Computed values

When a (0001)-oriented film of Li (approximately 15 Å thick) is calculated with HSE12, the average DOS within approximately ±0.2 eV of the Fermi level is 0.390 states/eV per atom.

When a P substitutional on N (P_N) in AsNV3 (Cmcm) (1/6 substitution) is calculated with r²SCAN, the substitution energy is 2.8 eV.

We ran GGA-PBEsol on Bi3PPd8 (Cm) and found that its E_f is -0.3 eV atom⁻¹.

We ran PET-OMat-S (machine-learned potential) on a neutral vacancy on the Fe sublattice (VFe) (next to 2 Fe, 6 Ni and 4 Pt) in Fe4Ni5Pt3 (Pm) (relative to the pure elements, supercell of 24 atoms) and found that its formation energy E_f is 1.5 eV.

We ran HSE on the (110) facet of MgNiSc2 (P4/mmm) (t_film = 6.8 Å) (remark: doubtful: it includes the strain energy of another functional's geometry) and found that its surface formation energy is 1.2 J/m2.

We ran HSE on the (010) surface of CrRh2 (Cmcm) (20.5 Å film) (remark: doubtful: it includes the strain energy of another functional's geometry) and found that its surface formation energy is 3.1 J/m2.

When the (11-20) facet of PbSe2Sn2Te (P3m1) (t_film = 6.5 Å) is calculated with HISS+SOC, the ionisation energy is 4.8 eV.

When CoNi (Pnma) is calculated with HSE, the computed E_g is 0.0 eV.

We ran DFT-LDA on the (100) surface of CuIn2PSe2 (I-4m2) (4.1 Å film) and found that its computed E_g is 0.4 eV.

When CN2Nb6 (P-31m) is calculated with r²SCAN, the volume per atom is 14 A^3/atom.

When a sheet of NbW2Mo2S10 (Cm) (1 layer) is calculated with DFT-LDA, the average DOS within approximately ±0.2 eV of the Fermi level is 0.259 states/eV per atom.

We ran GGA-PBEsol on a neutral Pd-on-Te antisite in PdGeTe (P213) (24-atom cell) and found that its average DOS within approximately ±0.4 eV of the Fermi level is 0.400 states/eV per atom.

When the (100) surface of Hf4Se (I-42d) (8.2 Å film) is calculated with r²SCAN, the work function φ is 3.2 eV.

We ran vdW-DF-cx on Ca substituting for La in LaYO3 (Imma) (1 in 6) and found that its total magnetization of the cell is 0.910 Bohr magnetons and its max. atomic spin moment m_s is 0.473 Bohr magnetons.

We ran r²SCAN on Sb substituting for Si (5-fold site) in CaCu4Si3 (P4/mmm) (1 in 12) and found that its substitution energy is 0.0 eV.

We ran HISS on Pd2PtSc4Zn (C2/m) and found that its average DOS within approximately ±0.4 eV of the Fermi level is 0.461 states/eV per atom.

We ran PET-MAD-S 1.6 (machine-learned potential) on a neutral W-on-Nb antisite (WNb) in Nb3W5 (Im-3m) (supercell of 32 atoms, under tungsten-rich conditions) and found that its formation energy E_f is -0.1 eV.

When the (010) surface of NiAsS (Pca21) (5.6 Å film) is calculated with r²SCAN, the computed E_g is 0.0 eV.

When the (0001) surface of SrCa8Pd6 (R-3) (12.0 Å film) is calculated with SCAN+rVV10, the average DOS within approximately ±0.2 eV of the Fermi level is 0.459 states/eV per atom.

We ran r²SCAN on the (010) facet of Ga2Ni4SrY2 (C2/m) (t_film = 6.1 Å) and found that its surface formation energy is 1.4 J/m2.

When Hf2S8SnZr (C2/m) is calculated with r2SCAN+D3(BJ), the CBM effective mass is 0.57 m_0.

We ran r2SCAN+rVV10 on F8Ge2Sn (C2/m) and found that its CBM effective mass is 1.04 m_0.

We ran r²SCAN on a (11-20)-oriented film of AlCoRh2 (approx. thickness 8 Å, Ni instead of the outermost Al) (remark: doubtful) and found that its work function φ is 4.6 eV.

When an As substitutional on Sn (AsSn) in La5O12Sn2 (C2/m) (1/4 substitution) is calculated with r²SCAN, the average DOS within approximately ±0.4 eV of the Fermi level is 0.732 states/eV per atom.